Simulation summary

Q: What does TASK give for near-interface oxygen vacancy in a-La2O3/a-SiO2 (4.9 Å into the amorphous La2O3 from interface 1, at a site bonded to 4 La) (remark: one site in one model; includes a wider rearrangement of the stack; not converged with the cell's size; the same calculation in HSE06 missed its lab check)?
A: The thermodynamic transition level ε(+1/0) relative to the valence band maximum of amorphous La2O3 is 3.63 eV.

Q: What does HSE give for near-interface oxygen vacancy in a-La2O3/a-HfO2 (0.5 Å into the amorphous HfO2 from interface 1, at a site bonded to 2 Hf + 2 La) (remark: one site in one model; the glass itself may hold the carrier; this method missed its lab check)?
A: The thermodynamic transition level ε(0/-1) relative to the valence band maximum of amorphous La2O3 is 4.29 eV, the trap level (0/-1) below E_C of a-La2O3 is 0.43 eV, the thermodynamic transition level ε(0/-1) relative to the valence band maximum of amorphous HfO2 is 4.97 eV, the trap level (0/-1) below E_C of a-HfO2 is 0.58 eV, the thermodynamic transition level ε(-1/-2) relative to the valence band maximum of amorphous La2O3 is 4.41 eV and the trap level (-1/-2) below E_C of a-La2O3 is 0.32 eV.